Computed values

- Sc2ZrO in Cmmm, #65, (110) slab: r2SCAN work function 3.52 eV
- Nb2Fe in I4/mmm, #139, (102) slab: PBEsol work function 3.76 eV
- CaNbO3 in Pnma, (112) surface: r2SCAN work function 2.97 eV
- Mn2IrAl in P4/mmm, #123, (112) slab: r2SCAN work function 4.69 eV
- CoB in R-3m, #166, (01-12) slab, no spin: r2SCAN work function 5.07 eV
- ZrMnGe in Pnma, #62, (101) slab: r2SCAN work function 3.59 eV
- Ir3B in R-3c, #167, (01-18) slab: r2SCAN work function 5.52 eV
- SrCaAu2As2 in P-6m2, #187, (11-22) slab: r²SCAN+rVV10 work function 3.80 eV